{"formula": "tetragonal URaKO4", "sg": "I4mm, tetragonal", "xc": "DFT-HSE06", "calculated electronic band gap [eV]": 3.69}
{"formula": "orthorhombic Fe2GdBaO5", "sg": "Pmma, orthorhombic", "xc": "DFT-HSE06", "calculated electronic band gap [eV]": 1.92}
{"formula": "tetragonal Rb2CuCl4·2H2O", "sg": "P42/mnm, tetragonal", "xc": "DFT-HSE06", "calculated electronic band gap [eV]": 3.43}
{"formula": "BaYGa3O7", "sg": "Cmm2", "xc": "DFT-r2SCAN", "calculated electronic band gap [eV]": 3.97}
{"formula": "cubic Al20Cr2Ca", "sg": "Fd-3m, cubic", "xc": "DFT-r2SCAN", "calculated electronic band gap [eV]": 0.00}
{"formula": "AcAl3(BO3)4", "sg": "R32", "xc": "DFT-r2SCAN", "calculated electronic band gap [eV]": 6.13}
{"formula": "RbBaDyBr6", "sg": "P-31c", "xc": "DFT-HSE06", "remark": "4f levels left out", "calculated electronic band gap [eV]": 5.72}
{"formula": "rhombohedral Cu4Pt3", "sg": "R3, rhombohedral", "xc": "DFT-r2SCAN", "calculated electronic band gap [eV]": 0.00}